Computed values

With r²SCAN, we obtain for the Na2CaRu4P4 (001) surface in I4/mmm a surface energy of 0.3 J/m2.